Computed values

monoclinic CuAl₅ [P2/m]
functional: r²SCAN
near-Fermi-level density of states (DOS, window half-width ≈ 0.2 eV): 0.360 states/eV per atom

orthorhombic Hf₂Mo [Cmcm], -1% uniaxial strain along [010]
functional: r²SCAN
atomic volume: 19.7 Å^3/atom

triclinic KGaSnSeS₃ [P1]
functional: LDA
Debye temperature from elastic constants: 199.5 K

rhombohedral Pb₃Zn₂S₃Te₂ [R3m]
functional: r²SCAN
atomic volume: 25.1 Å^3/atom